Computed values

Formula; Symmetry; Theory; Remark; Formation enthalpy [eV per atom]
MnZnF6; #148; HSE06; -; -2.47
Pd4V3Ta; #107; RPA@r²SCAN; -; -0.29
CuIr2Hf3; #123; optB86b-vdW; -; -0.69
HgBeSi2P4; #82; HSE06; -; -0.25
CdAsP; I212121; SevenNet-l3i5 (machine-learned potential); -; -0.09
AlTi4N2S; #187; HSE06; -; -1.46
GeZr3O8; I-42m; PBEsol; -; -3.08
BiAgS; #62; r2SCAN; -; -0.11
PtCaP; #187; r2SCAN; -; -1.27
ordered In0.5Al0.5P0.25As0.75; #156; rSCAN; doubtful: it includes the strain energy of another functional's geometry; -0.50
RuNiMo; #187; LDA; -; 0.15
InAu2PdSb; #156; LDA; -; -0.14